PBE predicts that an isolated sheet of Sc4SeTe4S (remark: doubtful: the cell and its end members may not have kept one structure) has a mixing enthalpy ΔH_mix with respect to Sc4SeTe5 and Sc4SeS5 in the same 2D structure of 13.85 meV atom⁻¹.
LDA predicts that L10 PdAu in P4/mmm has a computed E_gap of 0.00 eV.
r2SCAN gives an isolated sheet of PbBi2Te4 a lattice constant a of 4.461 angstrom, an average nearest-neighbor distance of 3.142 angstrom, a vertical height h between the lowest and highest atoms of 11.35 angstrom and a mean separation ⟨d⟩ between bismuth and its 6 closest neighbors of 3.177 angstrom.
LDA predicts that cuprostibite (dicopper antimonide) (remark: doubtful: it includes the strain energy of another functional's geometry) has a heat of formation of 0.04 eV/atom. As measured, Cu2Sb (P4/nmm) has a formation enthalpy of -0.0398 eV/atom.
PBE gives L12 Pd3Pt a V/N of 15.4 A^3/atom.
PBEsol predicts that a (11-20)-oriented surface of alumina in R3m, #160 (9.1 Å slab) has a computed minimum direct band gap of 3.453 eV. Experimentally, bulk Al2O3 (α (corundum), R-3c) has a band gap of 9.0 eV (approximate value).
PBE gives MnNiO2 in P4/mmm (remark: not the ground state) a maximum local spin moment of 4.137 μB.
PBE gives a (100)-oriented surface of HFeSe2 in Pnma, #62 (11.9 Å slab) (remark: doubtful) a DOS within ~0.2 eV of E_F of 0.746 states/eV per atom.
r2SCAN+rVV10 predicts that La2ScFeO6 in P-6m2 (remark: not the ground state) has a maximum local spin moment of 3.691 μB.
r2SCAN predicts that a (100)-oriented surface of Sc2GaAl3N6 in C2/m, #12 (13.6 Å slab) (remark: doubtful: it includes the strain energy of another functional's geometry) has a surface energy of 2.62 J/m².
PBE predicts that Ba2SrSn3O9 in P-3m1, #164 has a CBM effective mass of 0.14 m₀.
MACE-MPA-0 (machine-learned potential) predicts that V_In^0 (site 1 of 2) in In2GaAlAs4 in R3m, #160 (32-atom host supercell, chemical potentials taken from the elemental phases) has a defect formation enthalpy ΔH_f of 2.06 eV.
optB88-vdW gives Nb3BC in Pmc21 a DOS within ~0.4 eV of E_F of 0.358 states/eV per atom.
r2SCAN gives the (100) surface of Li2Sn5 in P4/mbm (5.1 Å film) (remark: doubtful: it includes the strain energy of another functional's geometry) a surface energy of 0.46 J/m².
PBEsol predicts that a (11-20)-oriented surface of Pb2TeS in R-3m, #166 (8.7 Å slab) has a surface energy of 0.34 J/m².
r2SCAN gives an isolated sheet of Cr3CoS4Br4 (remark: doubtful: it includes the strain energy of another functional's geometry) a heat of formation of -0.96 eV/atom.
PBEsol gives the (100) surface of FeB-type TiSi in Pnma (9.7 Å film) a work function φ of 3.02 eV.
PBE+D3(BJ) predicts that TaNbS2Se2 in Cm, #8 has a lattice constant a of 12.31 angstrom, a lattice parameter b of 3.363 angstrom, a lattice parameter c of 5.851 angstrom, a ρ of 6.896 g cm⁻³, an average nearest-neighbor distance of 2.497 angstrom and a lattice parameter β (conventional cell) of 99.56 deg.
PBEsol gives an isolated sheet of HfZr2S6 an E_vac − E_CBM of 5.32 eV.
r2SCAN+D3(BJ) gives Hf3SSe2Te3 in P3m1 a DOS within ~0.4 eV of E_F of 0.201 states/eV per atom.
r2SCAN predicts that a (11-20)-oriented surface of PbSb2O6-type strontium metaantimonate in P-31m, #162 (8.0 Å slab) has a valence band maximum below the vacuum level of 7.42 eV.
HSE06 gives an isolated sheet of SnPt3S8 in P-3m1, #164 (2 layers thick) an E_vac − E_CBM of 4.71 eV.
r2SCAN+D4 predicts that an isolated sheet of Bi2InSb3Te9 in Cm, #8 (2 layers thick) has a computed E_gap of 0.29 eV.
PBEsol gives V_O^0 (2-fold site) in sanmartinite (zinc tungstate) (periodic cell with 24 atoms) a computed highest occupied to lowest unoccupied eigenvalue gap of 0.000 eV.
RPBE gives a (100)-oriented surface of ferroelectric orthorhombic zirconia (7.9 Å slab) a valence band maximum below the vacuum level of 7.15 eV.
r2SCAN+SOC predicts that Zr_Hf in HfWN2 in P-6m2, #187 (25% Zr doping) has a DOS within ~0.4 eV of E_F of 0.140 states/eV per atom.
LDA predicts that an isolated sheet of HfSSe in P3m1, #156 (2 layers thick) (remark: doubtful) has an E_vac − E_CBM of 5.30 eV.
SevenNet-0+D3(BJ) (machine-learned potential) gives an isolated sheet of In6Se5S in Cm, #8 (1 monolayer) a heat of formation of -0.46 eV/atom.
PBEsol predicts that a (11-20)-oriented surface of HgZrS3 in R-3c, #167 (13.2 Å slab) has an average nearest-neighbor distance of 2.417 angstrom, a film thickness (nucleus to nucleus) of 12.49 angstrom and a shortest interatomic contact of 2.357 angstrom.
LDA predicts that Cd_P^0 (next to 1 Cd and 3 Si) in cadmium silicon phosphide in P3m1, #156 (periodic cell with 36 atoms) has an average nearest-neighbor outward relaxation at the defect site of 0.184 angstrom and a maximum host-atom displacement of 0.363 angstrom.
LDA (VWN) gives HfPtS2Se2 in Pm a CBM effective mass of 0.52 m₀.
HSE03 gives a (101)-oriented surface of Mg4SiGe in P4/mmm, #123 (10.9 Å slab) a valence band maximum below the vacuum level of 3.40 eV.